According to r²SCAN, RuTl3Br2F6 in C2/m has a states at Fermi level with spin-orbit coupling of 0.23 per eV per atom.
At the r²SCAN level, HgPt4Yb in F-43m shows a states at Fermi level with spin-orbit coupling of 1.59 per eV per atom.
According to r²SCAN, BiO2 in I4/m has a states at Fermi level with spin-orbit coupling of 0.42 per eV per atom.
At the r²SCAN level, Mg8PdAu2 in C2/m shows a states at Fermi level with spin-orbit coupling of 0.32 per eV per atom.
According to r2SCAN+rVV10, RhZrTe2 in P21/c has a states at Fermi level with spin-orbit coupling of 0.69 per eV per atom.
According to r²SCAN, Li2Au2GaGe in P-6m2 has a states at Fermi level with spin-orbit coupling of 0.25 per eV per atom.
According to r²SCAN, MoW6V in Cmmm has a states at Fermi level with spin-orbit coupling of 0.38 per eV per atom.
According to r²SCAN, Ru5WSc2B2 in P4/mbm has a states at Fermi level with spin-orbit coupling of 0.60 per eV per atom and a cohesive energy with spin-orbit coupling of 6.42 eV/atom.
At the r²SCAN level, SnGaCuNiLa in P4/nmm shows a states at Fermi level with spin-orbit coupling of 0.59 per eV per atom.
According to r²SCAN, HfSc2C2 in R-3m has a states at Fermi level with spin-orbit coupling of 0.41 per eV per atom and a cohesive energy with spin-orbit coupling of 6.63 eV/atom.
At the r²SCAN level, Sn2NbSc3C2 in P3m1 shows a states at Fermi level with spin-orbit coupling of 0.58 per eV per atom.
According to r²SCAN, Sn3Au6Sr2 in P-62m has a states at Fermi level with spin-orbit coupling of 0.42 per eV per atom.
According to r²SCAN, MnAu6Zn12 in R-3 has a states at Fermi level with spin-orbit coupling of 0.24 per eV per atom.
At the r²SCAN level, antiperovskite PbLa3C shows a states at Fermi level with spin-orbit coupling of 0.48 per eV per atom.
At the r²SCAN level, InIrLa5 in P4/mmm shows a states at Fermi level with spin-orbit coupling of 1.09 per eV per atom.
According to r²SCAN, IrLaBa2 in R3m has a states at Fermi level with spin-orbit coupling of 0.57 per eV per atom.
At the r²SCAN level, Pd2Au6Ga in P-1 shows a states at Fermi level with spin-orbit coupling of 0.35 per eV per atom.
At the r²SCAN level, AlZn2PdIr2Zr3 in Amm2 shows a states at Fermi level with spin-orbit coupling of 0.65 per eV per atom.
According to r²SCAN, Bi2AuNi in P-3m1 has a states at Fermi level with spin-orbit coupling of 0.45 per eV per atom.
According to r²SCAN, Bi3Pd12Cr in P4/mmm has a states at Fermi level with spin-orbit coupling of 0.41 per eV per atom.
At the r²SCAN level, GaRhTa in P-6m2 shows a states at Fermi level with spin-orbit coupling of 0.39 per eV per atom.
According to r²SCAN, Mo3WVTa in P2_1/m has a states at Fermi level with spin-orbit coupling of 0.49 per eV per atom.
At the r²SCAN level, NiCaSb in I4_1md shows a states at Fermi level with spin-orbit coupling of 0.47 per eV per atom.
According to r²SCAN, ordered Ba2.5Sr0.5Au2 in C2/m has a states at Fermi level with spin-orbit coupling of 0.66 per eV per atom.